r²SCAN gives an O atom (bonded to 1 In and 2 Ga; 2.77 Å from the defect) at an O vacancy (charge 0; the missing O was bonded to 3 In and 1 Ga; nearest metals In at 1.7 Å, In at 2.2 Å, Ga at 2.2 Å, In at 2.3 Å and Ga at 3.5 Å) in InGaZnO4 in the amorphous phase (remark: such values missed their lab check; a learned potential made the glass; it may ionize in a larger cell; the sign means little, as η is near 1) a ¹⁷O quadrupole coupling constant (C_Q) of -4.36 MHz and an asymmetry η_Q of the quadrupole coupling tensor of 0.94.